Calculated properties

We ran r²SCAN+rVV10 on BaAgSe2 (P4/mmm, #123) and found that its nearest neighbours (Ag–Se) is 2.59 Å and its nearest neighbours (Ba–Se) is 3.37 Å. When Cu2HgGeSe2S2 (C2, #5) is calculated with r2SCAN, the nearest neighbours (Cu–S) is 2.27 Å, the nearest neighbours (Ge–S) is 2.27 Å, the nearest neighbours (Ge–Se) is 2.39 Å and the nearest neighbours (Hg–S) is 2.60 Å. When FeAsO4 (P3121, #152) is calculated with r²SCAN+U, the nearest neighbours (As–O) is 1.68 Å and the nearest neighbours (Fe–O) is 1.87 Å. We ran r2SCAN on ScAu4In (Cmmm) and found that its nearest neighbours (Au–In) is 2.89 Å and its nearest neighbours (Sc–Au) is 2.89 Å. We ran r2SCAN on SrPt6P2 (Pa-3) and found that its nearest neighbours (Pt–P) is 2.34 Å and its nearest neighbours (Sr–Pt) is 3.27 Å. When Ba3CaNp2O9 (C2, #5) is calculated with r²SCAN+U, the nearest neighbours (Np–O) is 2.03 Å, the nearest neighbours (Ca–O) is 2.30 Å and the nearest neighbours (Ba–O) is 2.71 Å. We ran r2SCAN on YVPd6 (P4/mmm) and found that its nearest neighbours (Pd–Pd) is 2.72 Å, its nearest neighbours (V–Pd) is 2.72 Å and its nearest neighbours (Y–Pd) is 2.82 Å. When Na5AgF6 (C2/m) is calculated with r2SCAN, the nearest neighbours (Na–F) is 2.23 Å and the nearest neighbours (Ag–F) is 2.42 Å. When Fe2PtCl8 (C2/m) is calculated with r²SCAN+U+rVV10, the nearest neighbours (Fe–Cl) is 2.14 Å and the nearest neighbours (Pt–Cl) is 2.31 Å. We ran r2SCAN on Hf3Ti2In3 (P63/mcm, #193) and found that its nearest neighbours (Ti–Ti) is 2.80 Å, its nearest neighbours (Ti–In) is 2.88 Å and its nearest neighbours (Hf–In) is 2.90 Å. When Sr2TiPd3As4 (P-4m2, #115) is calculated with r2SCAN, the nearest neighbours (Pd–As) is 2.54 Å, the nearest neighbours (Ti–As) is 2.59 Å and the nearest neighbours (Sr–As) is 3.31 Å. We ran r2SCAN on PbCuScSe3 (Cmcm) and found that its nearest neighbours (Cu–Se) is 2.41 Å, its nearest neighbours (Sc–Se) is 2.74 Å and its nearest neighbours (Pb–Se) is 3.13 Å.